Task: estimate the HSE06 result for a substitutional manganese impurity at the aluminum site (Mn$_{Al}$) in 2H-aluminum nitride (most stable geometry for each charge state) (remark: not checked against measurements).
Answer: relaxation volume in charge state 0 2.8 Å³, slope of the defect formation energy versus biaxial strain in the (001) plane (tensile positive) for charge state 0 -125 meV/% and dE_f/dε (uniaxial stress ∥ [100], tensile ε > 0, q = 0) -45 meV/%

Q: What does LAK on r2SCAN geometries give for an In atom (bonded to 5 O; to 6 O without the defect; 2.20 Å from the defect) at an O vacancy (charge 0; the missing O was bonded to 2 In and 2 Zn; nearest metals Zn at 1.6 Å, In at 1.9 Å, In at 2.2 Å, Zn at 2.4 Å and In at 3.5 Å) in amorphous In-Ga-Zn oxide (In:Ga:Zn = 2:1:1) (remark: such values missed their lab check, which had only other elements; a learned potential made the glass)?
A: The ¹¹⁵In NMR quadrupolar coupling parameter C_Q is -123 MHz.

Q: What does LDA on r2SCAN geometries give for slip by 1/6[11-2] on (111) in carbon (C) in Fd$\bar{3}$m (slip between the narrowly spaced planes (glide set), 2×10²⁰ conduction electrons per cubic centimetre) (remark: not checked against measurements)?
A: The γ$_{usf}$ with in-plane atomic positions held fixed and relaxation along the plane normal is 5597 mJ/m² and the generalised stacking fault energy at complete slip, with relaxation restricted to the normal direction is 278 mJ/m².

Task: estimate the HSE06 result for Li2AuIn in F-43m (r2SCAN structure).
Answer: average Fermi velocity 12.7 ×10⁵ m/s

Q: What does B2GP-PLYP-D3(BJ)//ωB97X-D3(BJ) give for the gas-phase dissociative ionization e⁻ + ZrH2 → ZrH + H⁺ + 2 e⁻ (remark: not checked against measurements; a ground state's spin is unsure)?
A: The reaction threshold energy from thermochemistry at 0 K is 16.57 eV.

Task: estimate the r2SCAN result for wurtzite-type AlN doped with beryllium on 8.33% of the cation sites and oxygen on 8.33% of the anion sites (cell relaxed to zero stress, single Al$_{44}$Be$_{4}$N$_{44}$O$_{4}$ SQS, all units switched together via the layered hexagonal phase) (remark: not checked against measurements).
Answer: ferroelectric switching barrier 230.4 meV per formula unit, energy of the polarization-reversed state with respect to the starting state, for a fixed dopant arrangement -0.7 meV per formula unit and P$_{s}$ = ΔP/2 along the c axis 133.6 μC/cm2

Task: estimate the r2SCAN result for an O atom (bonded to 3 In and 1 Zn; 3.54 Å from the defect) at interstitial H (charge +1; as a hydroxyl; nearest metals Zn at 2.2 Å, Zn at 2.6 Å, In at 2.6 Å, In at 2.7 Å and In at 2.8 Å) in non-crystalline In–Ga–Zn oxide with [In]:[Ga]:[Zn] = 4:2:3 (remark: such values missed their lab check; a learned potential made the glass).
Answer: ¹⁷O quadrupole coupling constant (C_Q) 2.16 MHz and electric field gradient asymmetry parameter 0.69

Q: What does harmonic transition-state theory on r2SCAN+rVV10//rev-vdW-DF2 give for the reaction AlH3(N(CH3)3)* → AlH2(N(CH3)3)* + H* on Ir(111) precovered with 11.6 Al per nm² (1.03 nm² of surface per periodic cell) (remark: the same calculation in rev-vdW-DF2 missed its lab check on clean surfaces' barriers; the surface itself rearranges; the search may have missed a lower arrangement of the layer; no saddle, as the path falls straight to the products; may be too fast, as any rise to the separated fragments isn't counted)?
A: The log10 γ at 300 °C, γ = reaction probability per gas-surface collision is 0.0.

Task: estimate the r2SCAN+rVV10//rev-vdW-DF2 result for the reaction 7/3 AlH3(N(CH3)3)(g) + 1/3 [CuI]3(g) → CuAl2(s) + 1/3 AlI3(g) + 7/3 N(CH3)3(g) + 7/2 H2(g) (remark: this method missed its lab check, putting depositions too far uphill).
Answer: electronic contribution to the reaction energy -1.33 eV, Gibbs reaction energy at 200 °C, all gases at 1 bar each -3.39 eV, Gibbs reaction energy at 300 °C, all gases at 1 bar each -3.78 eV and Gibbs reaction energy at 400 °C, all gases at 1 bar each -4.19 eV

Q: What does r2SCAN+rVV10 give for the reaction [C4H9O3P]H* + HfCl4 → [C4H9O3P]HfCl3* + HCl at a full inhibitor layer of butylphosphonic acid (bound by BuPO3H2 + H* → PC4H10O3* + H2; 5.1 per nm²) on H/Si(100)-(2×1) at one H per dimer atom (cell footprint 1.18 nm²) (remark: not checked against measurements; from a constrained structure, not a true saddle; the products lie above the transition state)?
A: The transition-state energy relative to the separated reactants is 1.36 eV.

Task: estimate the HSE06 on r2SCAN+rVV10 geometries result for a free-standing SnO$_{2}$(100) thin film (rutile, P42/mnm, 4 cation layers) (clean surface) (remark: not checked against measurements).
Answer: surface energy σ (mean of both faces) 1.33 J/m², energy relative to bulk rutile (P42/mnm) 628.9 meV per cation and absolute vacuum-level difference between the two surfaces 0.01 eV

Q: What does ωB97M-V/SMD//B3LYP-D4 give for the aqueous cleavage of the Sn-O bond of Sn(OH)3-OZn(OH)(H2O)2 (a cluster model of an oxide of In, Ga, Zn or Sn, such as IGZO or ITO) by F⁻ (3 extra explicit H2O, [etchant] = 1 M, incoming ligand coordinates to the metal first) (remark: this method missed its lab check; the change with temperature is unreliable; the metal has fewer neighbors than in many solids, so may react far more easily than its film; the metal may hold too few waters; ωB97M-V's barriers on metals are below measured ones; forms with a further bridge, which can be much lower, were left out)?
A: The Δ‡G at 80 °C (greatest increase from the reactants or any preceding local minimum) is 56.6 kJ/mol and the log10(k$_{Eyring}$/s⁻¹) per bond at 80 °C with 1 mol/L etchant is 4.5.

Task: estimate the r2SCAN+rVV10 result for the band of the umbrella of CH3 bonded to Si (3 modes per cell) at the reacting site after the step Ge-H* + SiMe3(NMe2) → Ge-SiMe3* + HNMe2 on H-saturated Ge(100)-2×1 (two H per dimer, one on each Ge) (cell covering 1.3 square nanometres) (remark: the product may have lower forms).
Answer: intensity-weighted band centre (harmonic) 1257 cm^-1 and harmonic frequency with H replaced by D 995 cm^-1

Q: What does r2SCAN-D4//ωB97X-D3(BJ) (ωB97X-V for some structures) give for the gas-phase ligand exchange MoF6 + TiCl4 → MoClF5 + TiCl3F (remark: not checked against measurements)?
A: The relative enthalpy ΔH of the singlet TS in step 1 of 2 at 298 K (separated reactants as zero) is 36.3 kJ/mol.

Task: estimate the HISS + one-dimensional multiphonon theory with HSE06 coupling result for a vacancy of Si in Si2N2O in Cmc21 (net spin 1 μB at charge -1 and 0 μB at charge -2, in a metastable form at charge -2) (remark: one charge is never the lowest (negative U); from an extrapolated curve; other routes probably dominate; such values missed their lab check badly, and real capture can be far faster).
Answer: σ$_{p}$(T = 300 K) for direct multiphonon capture of a hole at a defect of charge -2 2.1e-18 cm²

Q: What does PBEsol give for polar orthorhombic (Pca21) HfO2 with Lu on 6.25% of the cation sites and Ta on 6.25% of the cation sites (stress-free, one quasi-random Hf28Lu2Ta2O64 cell, uniform polarization reversal through the tetragonal structure) (remark: not checked against measurements)?
A: The ferroelectric switching barrier is 76.6 meV per formula unit, the energy of the polarization-reversed state with respect to the starting state, for a fixed dopant arrangement is -2.6 meV per formula unit and the P$_{s}$ = ΔP/2 along the c axis is 54.3 μC/cm2.

Task: estimate the harmonic transition-state theory on RPBE//rev-vdW-DF2 result for the reaction SiH2Cl2* → SiH2Cl* + Cl* on Si-terminated C54-TiSi2(111) precovered with 10.3 Cl per nm² (1.36 nm² cell) (remark: the surface itself rearranges; the layer rearranges into a lower form than its reference; an adsorbed state may be short-lived; the layer has a lower arrangement that the search missed; counts from the reactant's rearranged layer; may include a further rebuilding of the surface; only an estimate, as no saddle converged).
Answer: lg(k$_{rev}$/s⁻¹) at 300 °C, site-normalised, unit coverages -12.0

Q: What does PBE0-D3(BJ)/SMD//B3LYP-D4 with no outer waters give for [Ru(H$_{2}$O)$_{6}$]²⁺ + CH$_{2}$N$_{5}$⁻ = [Ru(CH$_{2}$N$_{5}$)(H$_{2}$O)$_{5}$]⁺ + H$_{2}$O (aqueous) (ligand, in any protonation state: 5-aminotetrazolate) (remark: the same calculation in ωB97M-V/SMD missed its lab check; the method's mean absolute error on like measurements is 8.8 log units)?
A: The log10 of the association constant at 25 °C is 16.0.

Task: estimate the r2SCAN-D4//ωB97X-D3(BJ) result for the gas-phase dissociative ionization e⁻ + SiMe3(OAc) → SiMe3 + OAc⁺ (rearranged) + 2 e⁻ (remark: not checked against measurements).
Answer: reaction threshold energy from thermochemistry at 0 K 12.81 eV

Q: What does RPBE-D3//r2SCAN+rVV10 give for SiH2(NHtBu)2 adsorbed on a free monolayer of h-BN (molecular adsorbate, areal density 0.74 nm⁻²) (remark: not checked against measurements)?
A: The binding energy to the surface (negative if bound) is -0.62 eV.

Q: What does rev-vdW-DF2//r2SCAN+rVV10 give for the etch step (*O)3Si(OH) + HBr(g) → (*O)3SiBr + H2O(g) (HBr replacing OH) on α-cristobalite SiO2(101) with 4.9 single silanols per nm² (1.63 nm² cell) (remark: r2SCAN+rVV10 missed its lab check on barriers)?
A: The activation energy from the adsorbed state is 1.03 eV, the transition-state energy relative to the separated reactants is 0.67 eV and the activation energy of the reverse reaction, measured from the adsorbed products is 0.86 eV.

Q: What does harmonic free energies on rev-vdW-DF2 give for an adlayer of NH3 on Mo(111) (1.2 nm² cell) (remark: rough, and ignores reactions)?
A: The equilibrium coverage at 200 °C and 10 Pa NH$_{3}$ is 0.8 per nm², the equilibrium coverage at 300 °C and 10 Pa NH$_{3}$ is 0.0 per nm² and the equilibrium coverage at 400 °C and 10 Pa NH$_{3}$ is 0.0 per nm².

Task: estimate the PBE0-D3(BJ)/SMD//B3LYP-D4 with no outer waters result for [MoO$_{4}$]2- + C$_{2}$H$_{4}$O$_{3}$ = [MoO$_{3}$(C$_{2}$H$_{2}$O$_{3}$)]2- + H$_{2}$O (aqueous) (ligand, in any protonation state: glycolate) (remark: not checked against measurements, and ωB97M-V/SMD's mean absolute error on binding constants is 8.1 log units).
Answer: common logarithm of the reaction equilibrium constant at 25 °C 5.4

Q: What does RPBE//rev-vdW-DF2 give for the deposition of WSi$_{2}$(s) from WCl$_{6}$(g) and 5/2 Si$_{2}$H$_{6}$(g), releasing 3 SiCl$_{2}$(g) and 15/2 H$_{2}$(g) (remark: this method missed its lab check, putting depositions too far uphill)?
A: The electronic contribution to the reaction energy is -0.72 eV, the Gibbs reaction energy at 200 °C, all gases at 1 bar each is -5.22 eV, the Gibbs reaction energy at 300 °C, all gases at 1 bar each is -6.06 eV and the Gibbs reaction energy at 400 °C, all gases at 1 bar each is -6.91 eV.

Task: estimate the HSE06 on r2SCAN geometries result for an In atom (bonded to 5 O; 3.81 Å from the defect) at interstitial H (charge -1; as H on metal; nearest metals In at 1.7 Å, Ga at 1.9 Å, Zn at 2.9 Å, Ga at 3.0 Å and Ga at 3.2 Å) in non-crystalline In–Ga–Zn oxide with [In]:[Ga]:[Zn] = 3:1:2 (remark: such values missed their lab check, which had only other elements; a learned potential made the glass; usually not the lowest form at this charge).
Answer: ¹¹⁵In NMR quadrupolar coupling parameter C_Q -142 MHz

Q: What does r2SCAN ΔSCF give for an In atom (with a share of the trapped electrons; neighbours O at 2.12, 2.17, 2.24 and 2.29 Å; nearest metal Zn at 2.60 Å; 1.85 Å from the defect) at an O vacancy (charge 0; the missing O was bonded to 2 In, 1 Ga and 1 Zn; nearest metals Zn at 1.8 Å, In at 1.9 Å, In at 2.7 Å, Ga at 3.3 Å and Ga at 3.5 Å) in amorphous InGaZnO4 (cooled at 270 K/ps) (remark: not checked against measurements; a learned potential made the glass; includes a lasting rearrangement of the glass)?
A: The indium 3d core-level binding energy minus its mean value in the film without defects is -0.72 eV.

Task: estimate the ωB97M-V//ωB97X-D3(BJ) result for the gas-phase dissociative ionization e⁻ + SiEtF → SiF + C2H5⁺ + 2 e⁻ (remark: not checked against measurements).
Answer: reaction threshold energy from thermochemistry at 0 K 11.07 eV

Q: What does rev-vdW-DF2//r2SCAN+rVV10 give for the etch reaction InF3(s) + HBr(g) → InF2Br(g) + HF(g) of InF$_{3}$ (bulk) in R-3c (remark: only r2SCAN+rVV10 has a lab check's verdict)?
A: The ΔE$_{rxn}$ per atom removed (overall reaction) is 2.08 eV.

Task: estimate the HSE06 (relaxed in HSE06) result for N on O's site in amorphous In-Ga oxide (In:Ga = 1:2) (at an O site originally bonded to Ga at 1.84 Å, Ga at 1.88 Å, In at 2.17 Å) (remark: a learned potential made the glass; not checked against measurements, and a related check on crystals missed; one site in one model).
Answer: energy change on filling the oxygen vacancy from ½N$_{2}$ (charge 0 before and -1 after, Fermi level at the conduction band edge, negative if favourable) -0.44 eV and energy change on filling the oxygen vacancy from ½N$_{2}$ (charge +2 before and -1 after, Fermi level at the conduction band edge, negative if favourable) 0.87 eV

Q: What does r2SCAN+rVV10 give for the reaction Ru(C6H6)(chd) → Ru(C6H6)* + chd (Ru(C6H6)(chd) = (benzene)(1,3-cyclohexadiene)ruthenium) at a full inhibitor layer of acetic acid (bound by AcOH + NH2* → C2H3O2* + NH3; 4.3 per nm²) on a-Si$_{3}$N$_{4}$ with 4.3 NH$_{2}$/nm² and 4.3 NH/nm² (cell footprint 1.16 nm²) (remark: not checked against measurements; from a constrained structure, not a true saddle; its edge-sharing tetrahedra may be unusually reactive; one patch of a glass that a learned potential made; the constraint may raise the top; the slab has a lower form; the true top may be higher)?
A: The transition-state energy relative to the separated reactants is 3.06 eV, the activation barrier from the adsorbed state is 3.87 eV and the change in transition-state energy due to the inhibitor (inhibited − uninhibited, most favorable site on each) is 1.25 eV.

Q: What does r2SCAN give for InAs (F-43m) with Sn on 3.12% of the In sites (5.6×10²⁰ cm⁻³) (periodic array of neutral dopants, at the undoped r2SCAN+rVV10 lattice, no spin-orbit coupling) (remark: not checked against measurements; the sampled k-points may miss some valleys)?
A: The electron Fermi energy (E$_{F}$ − E$_{c}$) with the donors replaced by host atoms and their electrons compensated by jellium is 1.312 eV.

Q: What does RPBE give for the fcc Rh(111) / 12.4 C atoms per nm² / fcc Rh(111) junction (listed from the bottom up, close-packed rows parallel, the two leads twinned) (remark: the same calculation in r2SCAN missed its lab check; an idealized interface; a lower structure may exist)?
A: The work of separation for the easiest cleavage plane is 2.87 J/m².